amorphous Si3N4 with 4.3 NH2 and 4.3 NH per nm², carrying the product of Mo(PhEt)2 → Mo(PhEt)* + PhEt, H2 adsorbed, 1.16 nm² cell | r2SCAN+rVV10 (remark: one patch of a glass that a learned potential made; the precursor's own reaction is doubtful; the slab has a lower form) | change in the cell's dipole moment on adsorption (positive if its positive end points outward): 0.00 e Å | zero-point correction to the adsorption energy: 0.07 eV | harmonic entropy of adsorption (250 °C, 1 bar): -82 J/(mol K)
diamond-cubic Ge (Fd-3m), Re on Ge's site, charge -1, no free-carrier scattering, 1e20 defects/cm³ | r2SCAN + T-matrix and Boltzmann transport (remark: this method missed its lab check on dopants that give free carriers) | reduction of the lattice thermal conductivity at 300 K: 35 % | added thermal resistivity at 300 K: 9.1 m K/kW
gas-phase protolysis Ir(MeCp)(chd) + HI → Ir(chd)I + MeCpH, MeCpH: 1-methylcyclopentadiene, chd: 1,3-cyclohexadiene | ωB97M-V//ωB97X-D3(BJ) | Eckart tunneling factor at the highest transition state (100 °C): 1 | Eckart tunneling factor at the highest transition state (200 °C): 1 | Eckart tunneling factor at the highest transition state (300 °C): 1 | Eckart tunneling factor at the highest transition state (400 °C): 1
LiNbO3 (R3c), cleavage on the (11-20) plane, LiNbO3-type structure | r2SCAN meta-GGA (remark: this method missed its lab check; a lower structure may be missing; leaves out plastic flow and lattice trapping) | Griffith mode-I fracture toughness (lowest over the crack front's directions): 0.64 MPa m^0.5 | Griffith mode-I fracture toughness (highest over the crack front's directions): 0.67 MPa m^0.5
the gas-phase dissociative ionization e⁻ + SO(OH) → SO + OH⁺ + 2 e⁻ | ωB97M-V//ωB97X-D3(BJ) (remark: not checked against measurements) | thermochemical threshold energy at 0 K: 15.90 eV
the Σ29 (423)[11-2] symmetric tilt grain boundary in bcc W | PBEsol + Landauer transport (remark: the same calculation in r2SCAN missed its lab check) | specific resistance: 1.43 fΩ m² | mean electron reflection probability: 56.9 % | Landauer conductance per area: 0.3966 ×10¹⁵ S/m²
wurtzite GaN with Ca on 16.7% of the cation sites and Si on 16.7% of the cation sites, (0001) film at -2% biaxial strain, one quasi-random Ga32Ca8Si8N48 cell | r2SCAN+rVV10 | mean Bader charge of Ga: 1.65 e | mean Bader charge of Ca: 1.44 e | mean Bader charge of Si: 3.14 e | mean Bader charge of N: -1.86 e
silicon (Fd3̄m), Sb_Si at the perfect screw dislocation, Burgers vector 1/2⟨110⟩, line along ⟨110⟩, core structure: glide set, reconstructed with a double period, one defect per 15.4 Å of line | r2SCAN meta-GGA (remark: this method missed its lab check) | binding energy to the dislocation (positive if they attract, charge +1): 0.28 eV
uncovered, distorted (100) face of TaN in its cubic phase, surface Ta atom (bonded to 5 N, and to O of the adsorbate; 0.1 Å below the adsorbate-free surface's top heavy atom) beside reacted N2O (split into N2 (on Ta) and O (on Ta)), coverage 0.65 per nm² | r2SCAN ΔSCF on r2SCAN+rVV10 geometries (remark: its lab check passed, but had no case like this; the thin slab distorts; the surface is metastable, as it has a lower form; the slab is probably too thin, so it may be 0.4 eV off; its calibration, in a metal, may not carry over; other products may be lower) | core-level Ta 4f7/2 binding energy (from the Fermi level, calibrated to one measured line): 24.67 eV
one In atom adsorbed on bare β-Mo₂N-type tetragonal W₂N(001), unreacted with the surface | DFT (PBEsol) (remark: the same calculation in r2SCAN+rVV10 missed its lab check; the surface is metastable, as it has a lower form) | binding energy against the free atom (positive if bound): 3.51 eV
monoclinic arsenic selenide (P2₁/c), Sn_As, on the 4e site with 3 Se neighbours at a mean 2.42 Å, with the pure elements as reservoirs | HSE06 hybrid DFT (remark: not checked against measurements) | formation energy with Fermi level in mid gap: 0.03 eV | most stable charge with Fermi level in mid gap: -1 e | formation energy with Fermi level at valence band top (charge +1): -0.53 eV | formation energy with Fermi level at valence band top (charge 0): 0.22 eV | formation energy with Fermi level at valence band top (charge -1): 1.06 eV
palladium (Fm3̄m), coherent (111) twin boundary, under 2% compressive biaxial strain in the plane | r2SCAN meta-GGA (remark: not checked against measurements) | fault energy: 65.3 mJ/m²